DFT results

When Al₃P₂As [I4̄m2, no. 119] (+1.5% biaxial strain in the (001) plane) is calculated with SCAN, the theoretical VBM–CBM gap is 1.70 eV. We ran GGA-PBEsol on In₂AgLiSe₄ [I4̄, no. 82] and found that its volume per atom is 26.5 Å3/atom.